Simulation summary

Crystal & Symmetry & System & Method & Remark & Result & experimental value \\
\hline
Na2Nb2Se3Te & P3m1 & - & DFT-r2SCAN & - & computed E_g 0.67 eV & - \\
Ca6Fe2O & Fm-3m & - & DFT-PBEsol & - & D(E) averaged from about 0.2 eV below to about 0.2 eV above E_F 1.937 states/eV per atom; near-E_F spin polarization -67.31 %; shear modulus (VRH average) 14.45 GPa; VRH-averaged elastic modulus E 37.94 GPa; second-order elastic constant C11 43.09 GPa; second-order elastic constant C12 29.09 GPa & - \\
β-SbO2 & C2/c & - & DFT-HSE06 & - & computed E_g 3.39 eV & SbO2 (phase not stated): optical gap 2.95 eV (UV spectroscopy) \\
YNiSn2 & Cmcm & keeping the YNiGe2 lattice & DFT-PBEsol & - & D(E) averaged from about 0.2 eV below to about 0.2 eV above E_F 0.369 states/eV per atom & - \\
WRuCoAl9 & R3 & - & PET-OMat-S (machine-learned potential) & - & bulk modulus K 133 GPa & - \\
RbFeCl3 & Pm-3m & -1.5% uniaxial strain parallel to [001] & SCAN+rVV10 & doubtful: the average over energy may be far from the value at the Fermi level itself, and can even change the other way & D(E) averaged from about 0.4 eV below to about 0.4 eV above E_F 0.561 states/eV per atom & - \\
Sc2AlSb & Cmcm & - & DFT-PBEsol & - & volume 22.8 Å3/atom & - \\
C12H14N2O2Se4 & P21/c & - & r²SCAN+D3(BJ) & - & CBM effective mass 2.13 m_0 & - \\
MnP2Se2 & P-3m1 & - & vdW-DF-cx & - & D(E) averaged from about 0.2 eV below to about 0.2 eV above E_F 0.577 states/eV per atom; maximum local spin moment 2.362 μB & - \\
Cu4Cd3SnBi4 & P-43m & - & vdW-DF3-opt1 & - & D(E) averaged from about 0.4 eV below to about 0.4 eV above E_F 0.353 states/eV per atom & - \\
Dy3V13C2 & P6/mmm & - & DFT-PBE & - & volume 15.3 Å3/atom & - \\
Si5Se5S & Cm & - & PET-OMAD-S (machine-learned potential) & - & shear modulus (VRH average) 29.63 GPa; VRH-averaged elastic modulus E 74.21 GPa; Poisson's ratio (Voigt–Reuss–Hill average) 0.252; longitudinal wave speed c_L in a polycrystal 4.519 km/s; transverse elastic wave velocity in the polycrystal 2.601 km/s; Debye temperature (elastic) 319.2 K & - \\
NiGeSe2 & P4/nmm & - & PBEsol+DMFT & - & maximum long-time d-shell magnetic moment in the paramagnetic phase 0.096 μB; instantaneous d-shell moment (maximum over sites) 0.910 μB; mass enhancement m*/m 1.243 & - \\
ZnAu5P & P4/mmm & - & DFT-PBEsol & - & volumetric mass density 15.12 g/cm^3; average nearest-neighbor distance ⟨d_NN⟩ 2.652 Å; lattice constant a 4.118 Å; unit-cell parameter c 7.000 Å; average nearest-neighbor distance at the 12-coordinate Zn site 2.859 Å & - \\
CO2 phase III & - & - & HSE06+D3 & - & total-energy difference E − E_P42/mnm 0.21 meV/atom & - \\
CoCu3Sn4 & P4/mmm & - & MACE-MPA-0 (machine-learned potential) & doubtful: it relaxed to a cell whose proportions differ from the given one's by over 8% & second-order elastic constant C11 81.52 GPa; second-order elastic constant C12 77.91 GPa; second-order elastic constant C13 82.22 GPa; second-order elastic constant C33 98.32 GPa; second-order elastic constant C44 -4.61 GPa & - \\
InWN3 & Pmc21 & (001) plane strained biaxially by +3%, remaining dimensions unchanged & DFT-HSE06 & - & strong-absorption onset (α = 10 μm⁻¹) 2.411 eV; reflectance R at λ = 589 nm 35.64 %; refractive index at 589 nm 3.949; k at 589 nm 0.231; refractive index at 193 nm 2.112; k at 193 nm 1.924 & - \\
3R-Nb2CS2 & - & +1.6% uniaxial strain parallel to [11-20] & r²SCAN+D3(BJ) & - & computed E_g 0.00 eV & unstrained Nb2CS2 (MXene): band gap 0 eV (a metal, no gap) \\
MnNi5Al4 & P4/mmm & - & DFT-PBEsol & - & volume 11.7 Å3/atom & - \\
NbCoSi & F-43m & keeping the MoCoSi lattice & DFT (LDA) & - & maximum local spin moment 0.000 μB & - \\
Li2CdSiS2Se2 & Fmm2 & - & BEEF-vdW & - & median optical transition energy 5.956 eV & - \\
Zr2PtNi3In2 & P-4m2 & - & WC & - & volume 16.0 Å3/atom & - \\
Bi3O4Cl & P4/mmm & - & DFT-r2SCAN & - & shear modulus (VRH average) 32.78 GPa; VRH-averaged elastic modulus E 85.36 GPa; second-order elastic constant C11 155.4 GPa; second-order elastic constant C12 86.93 GPa; second-order elastic constant C13 32.71 GPa & - \\
MgCr3VTe8 & R3m & - & PET-OMat-S (machine-learned potential) & - & formation energy -0.30 eV/atom & - \\